Computed values

L10 NbIr / DFT (r2SCAN) / mean density of states in a window of roughly ±0.4 eV centred on E_F: 0.781 states/eV per atom